Calculated properties

Calculations on solute Pt atoms in cubic HfN (Fm-3m, cubic) (chemical potentials bounded by the elemental phases or spontaneous vacancy formation, competing compounds not considered) with RPBE on r2SCAN geometries (remark: the same calculation in r2SCAN missed its lab check) yield a Hf-rich equilibrium activation enthalpy of diffusion via V_Hf, with its most stable site as the zero of energy of 4.69 eV, an activation energy for N-vacancy-mediated diffusion at equilibrium under Hf-rich conditions, referenced to the most stable site of 3.05 eV, an activation energy for Hf-vacancy-mediated diffusion at equilibrium under N-rich conditions, referenced to the most stable site of 2.67 eV and a N-rich equilibrium activation enthalpy of diffusion via V_N, with its most stable site as the zero of energy of 4.10 eV.